Simulation summary

InF₃ surface with (01-12) orientation, reaction In* + 3 F* + 2 Hhfac(g) → In vacancy + InF(hfac)2(g) + 2 HF(g) at a top In atom (originally bonded to 6 F), 1.17 nm² cell
functional: HSE06-D3(BJ)//r2SCAN+rVV10
remark: r2SCAN+rVV10 missed its lab check on which materials etch
overall reaction energy, normalised to the number of atoms removed: 3.57 eV

fivefold site on the (01-12) surface of GaF₃, reaction Ga* + 3 F* + 2 Hacac(g) → Ga vacancy + GaF(acac)2(g) + 2 HF(g) at a top Ga atom (originally bonded to 5 F), 2.01 nm² cell
functional: HSE06-D3(BJ)//r2SCAN+rVV10
remark: r2SCAN+rVV10 missed its lab check on which materials etch
overall reaction energy, normalised to the number of atoms removed: 3.17 eV

crystalline MgCl₂ (space group R-3m), etch reaction MgCl2(s) + 2 N2H4(g) → MgCl2(N2H4)2(g)
functional: r2SCAN+rVV10
overall reaction energy, normalised to the number of atoms removed: -0.08 eV

Ga₂O₃(010) (β phase, bare surface), reaction Ga* + 3 CF3COOH(g) → Ga vacancy holding 3 H + Ga(CF3COO)3(g) at a top Ga atom (originally bonded to 3 O), 1.37 nm² cell
functional: rev-vdW-DF2//r2SCAN+rVV10
remark: r2SCAN+rVV10 missed its lab check on which materials etch; the surface is metastable, as it has a lower form
overall reaction energy, normalised to the number of atoms removed: -2.98 eV

bulk ScF3 (space group Pm-3m), etch reaction ScF3(s) + CH3OH(g) → ScF2(OCH3)(g) + HF(g)
functional: ωB97M-V//r2SCAN+rVV10
remark: only r2SCAN+rVV10 has a lab check's verdict
overall reaction energy, normalised to the number of atoms removed: 4.27 eV

bulk HfF4 (space group C2/c), etch reaction HfF4(s) + Hacnac(g) → HfF3(acnac)(g) + HF(g) (acnac = 4-iminopent-2-en-2-olate)
functional: RPBE//r2SCAN+rVV10
remark: only r2SCAN+rVV10 has a lab check's verdict
overall reaction energy, normalised to the number of atoms removed: 0.59 eV

surface-fluorinated bixbyite In₂O₃(111) (F coverage: 3.4 atoms/nm²), reaction In* + 3 F* + 2 Hacac(g) → In vacancy + InF(acac)2(g) + 2 HF(g) at a top In atom (originally bonded to 3 O and 3 F), 1.78 nm² cell
functional: ωB97M-V//r2SCAN+rVV10
remark: r2SCAN+rVV10 missed its lab check on which materials etch
overall reaction energy, normalised to the number of atoms removed: 5.26 eV

anatase TiO₂(101) after fluorination to 10.3 F nm⁻², reaction Ti* + 4 F* + 3 CH4(g) → Ti vacancy + TiF(CH3)3(g) + 3 HF(g) at a top Ti atom (originally bonded to 4 O and 2 F), 1.16 nm² cell
functional: HSE06-D3(BJ)//r2SCAN+rVV10
remark: r2SCAN+rVV10 missed its lab check on which materials etch
overall reaction energy, normalised to the number of atoms removed: 10.04 eV

crystalline AlF₃ (space group R-3c), etch reaction AlF3(s) + 3 NH3(g) → Al(NH2)3(g) + 3 HF(g)
functional: HSE06-D3(BJ)//r2SCAN+rVV10
remark: only r2SCAN+rVV10 has a lab check's verdict
overall reaction energy, normalised to the number of atoms removed: 6.00 eV

ZrF₄(-111) in the β phase, reaction Zr* + 4 F* + 3 Hhfac(g) → Zr vacancy + ZrF(hfac)3(g) + 3 HF(g) at a top Zr atom (originally bonded to 6 F), 1.80 nm² cell
functional: rev-vdW-DF2//r2SCAN+rVV10
remark: r2SCAN+rVV10 missed its lab check on which materials etch
overall reaction energy, normalised to the number of atoms removed: 1.83 eV

ZnF₂ surface with (110) orientation, reaction Zn* + 2 F* + 2 HCOOH(g) → Zn vacancy + Zn(HCOO)2(g) + 2 HF(g) at a top Zn atom (originally bonded to 5 F), 1.65 nm² cell
functional: RPBE//r2SCAN+rVV10
remark: r2SCAN+rVV10 missed its lab check on which materials etch
overall reaction energy, normalised to the number of atoms removed: 1.66 eV

amorphous HfO2 with 6.7 F per nm², reaction Hf* + 4 F* + 2 CH3OH(g) → Hf vacancy + HfF2(OCH3)2(g) + 2 HF(g) at a top Hf atom (originally bonded to 5 F and 1 O), 1.19 nm² cell
functional: r2SCAN+rVV10
remark: this method missed its lab check on which materials etch; one patch of a glass that a learned potential made; the surface is metastable, as it has a lower form
overall reaction energy, normalised to the number of atoms removed: 5.12 eV